{"formula": "ScPtPdIn", "sg": "F-43m", "xc": "PBEsol", "remark": "without LO-TO splitting", "highest optical phonon frequency at Γ [cm^-1]": 219}
{"formula": "Ni₂Pt₇", "sg": "P-31m", "case": "+2.4% biaxial strain in the (11-20) plane", "xc": "r2SCAN", "remark": "without LO-TO splitting", "highest optical phonon frequency at Γ [cm^-1]": 185}
{"formula": "CaCu₂GeTe₄", "sg": "I-42m", "xc": "r2SCAN", "remark": "without LO-TO splitting", "highest optical phonon frequency at Γ [cm^-1]": 223}
{"formula": "AlCu₂Ni₂", "sg": "I4/mmm", "xc": "PBEsol", "remark": "without LO-TO splitting", "highest optical phonon frequency at Γ [cm^-1]": 334}
{"formula": "Ta₂Hf₂CN₃", "sg": "P4mm", "xc": "PBEsol", "remark": "without LO-TO splitting", "highest optical phonon frequency at Γ [cm^-1]": 676}
{"formula": "CuHg₅", "sg": "P4/mmm", "xc": "PET-OMAD-S (machine-learned potential)", "remark": "without LO-TO splitting", "highest optical phonon frequency at Γ [cm^-1]": 146}
{"formula": "Zn₃PdRh₂", "sg": "P4/mmm", "case": "+1% biaxial strain in the (100) plane, other dimensions held", "xc": "PBEsol", "remark": "without LO-TO splitting", "highest optical phonon frequency at Γ [cm^-1]": 222}
{"formula": "palmierite-type Nb₂Ba₃O₈", "sg": "R-3m", "case": "-0.8% biaxial strain in the (0001) plane", "xc": "r2SCAN", "remark": "without LO-TO splitting", "highest optical phonon frequency at Γ [cm^-1]": 857}